{"compound": "Ba2InTaO6", "space_group": "#225", "method": "phonons at Γ and the response to a field (r2SCAN)", "static dielectric constant used in AMSET": 26.1, "effective POP energy [meV]": 62}
{"compound": "langasite-type La3Zn3Ge2SbO14", "system": "(12-31) face", "method": "r²SCAN", "remark": "perhaps lowered by a distortion", "surface energy γ [J/m^2]": 1.1}
{"compound": "CuMg2InS4", "space_group": "#121", "method": "Boltzmann equation in the hybrid HSE06", "relative weight of the Wigner coherence term in κ_lat at room temperature (BTE with the HSE06 hybrid functional) [%]": 2.68, "lattice thermal conductivity anisotropy ratio κ_max/κ_min at room temperature (BTE, HSE06)": 1.23, "κ_L along the lowest-κ direction at room temperature (HSE06, BTE) [W m⁻¹ K⁻¹]": 6.57, "HSE06-BTE average phonon linewidth normalized by frequency at room temperature [%]": 2.49, "Tr(κ_ph)/3 at room temperature at the HSE06 level [W m⁻¹ K⁻¹]": 7.6}
{"compound": "Cu2CoSiO5", "space_group": "#15", "system": "temperature: 300, grain: 50", "method": "HSE06", "τ_4ph⁻¹/τ_tot⁻¹ for heat-carrying phonons at room temperature (HSE06, Boltzmann equation) [%]": 12.4, "thermal-conductivity-weighted median phonon mean free path at room temperature from HSE06 BTE calculations [nm]": 4.0, "proportion of κ_lat remaining with grain-boundary scattering in 50 nm grains at room temperature (HSE06 hybrid functional) [%]": 87.8}
{"compound": "Y3MgIn2", "space_group": "#164", "method": "r²SCAN", "bulk elastic modulus [GPa]": 58}
{"compound": "Rh2Sn3", "space_group": "P63/mmc", "method": "r²SCAN", "atomic volume [Å³ per atom]": 20}
{"compound": "Sc3CO2", "space_group": "C2/c", "method": "r²SCAN", "magnetic moment [μ_B/atom]": 0.0}
{"compound": "delafossite CuAlO2", "space_group": "#166", "method": "HSE06", "computed bandgap energy [eV]": 3.5}
{"compound": "Mn", "space_group": "#229", "method": "r²SCAN", "magnetic moment [μ_B/atom]": 0.0}
{"compound": "Na4WO5", "space_group": "#2", "system": "(1 -2 2) face", "method": "r²SCAN", "surface energy γ [J/m^2]": 0.7}
{"compound": "InS", "space_group": "P63/mmc", "system": "temperature: 300, grain: 20", "method": "Boltzmann equation in r2SCAN+rVV10", "lattice thermal conductivity (κ_xx + κ_yy + κ_zz)/3 at room temperature (r2SCAN, BTE) [W m⁻¹ K⁻¹]": 10.99, "300 K lattice thermal conductivity (LTC) in the lowest-κ direction from r2SCAN Boltzmann transport calculations [W m⁻¹ K⁻¹]": 2.14, "max/min LTC anisotropy at room temperature (DFT-r2SCAN + BTE)": 7.20, "⟨Γ/ω⟩ (phonon BTE, r2SCAN, 300 K) [%]": 0.68, "wave-like tunneling fraction of the lattice thermal conductivity at room temperature from the Boltzmann transport equation with r2SCAN [%]": 0.36, "r²SCAN+rVV10 κ_l,avg at room temperature and grain size d = 20 nm [W m⁻¹ K⁻¹]": 2.7}
{"compound": "Hg2BeTe3", "space_group": "#36", "method": "r2SCAN+rVV10", "κ_ph,a (300 K, r2SCAN BTE) [W m⁻¹ K⁻¹]": 0.64, "κ_lat,b (300 K, BTE, r2SCAN) [W m⁻¹ K⁻¹]": 0.73, "lattice thermal conductivity κ_L in the c direction at room temperature from the phonon BTE with the r2SCAN functional [W m⁻¹ K⁻¹]": 0.78, "mean free path above which phonons carry half of the heat at room temperature (Boltzmann transport, r²SCAN) [nm]": 58.1, "direction-averaged phonon thermal conductivity of the isotopically pure crystal at room temperature from the Boltzmann transport equation with r2SCAN [W m⁻¹ K⁻¹]": 0.72, "relative weight of four-phonon processes in the scattering of heat-conducting phonons at room temperature (r2SCAN Boltzmann transport) [%]": 31.0}
{"compound": "K4P2O7", "space_group": "P63/mmc", "method": "r²SCAN", "computed bandgap energy [eV]": 4.4}
{"compound": "CaCr4C4", "space_group": "#87", "method": "r²SCAN", "magnetic moment [μ_B/atom]": 0.3}
{"compound": "In2TeSe", "space_group": "P-6m2", "method": "r2SCAN+rVV10", "shear modulus μ [GPa]": 14, "elastic modulus [GPa]": 36}
{"compound": "Ti3SiO", "space_group": "#63", "method": "isotropic Eliashberg theory in r2SCAN", "superconducting critical temperature T_c from the isotropic Eliashberg equations [K]": 0.0}
{"compound": "GdS2", "space_group": "P21/c", "method": "r²SCAN", "shear modulus μ [GPa]": 46, "elastic modulus [GPa]": 117}
{"compound": "Sc3Ni2Zn3", "space_group": "P-62m", "method": "linear response in r2SCAN", "r2SCAN electron-phonon coupling strength": 0.59}
{"compound": "K3SbSe4", "space_group": "#161", "system": "(10-11) face", "method": "r2SCAN+rVV10", "surface energy γ [J/m^2]": 0.3}
{"compound": "YIn7", "space_group": "Fm-3m", "method": "r²SCAN", "r2SCAN square-wire resistivity ρ (w = 8 nm, T = 300 K) [μΩ cm]": 42.1}
{"compound": "Ca8N5", "space_group": "#216", "system": "(1 1 1) face", "method": "r²SCAN", "surface energy γ [J/m^2]": 0.8}
{"compound": "Li4Mn2Ti3V3O16", "space_group": "#1", "method": "r2SCAN+U", "computed direct band gap [eV]": 1.21}
{"compound": "Be2Si2As3P", "space_group": "#5", "method": "r²SCAN", "magnetic moment [μ_B/atom]": 0.0}
{"compound": "Fe4Co5", "space_group": "#139", "method": "r²SCAN", "atomic volume [Å³ per atom]": 11}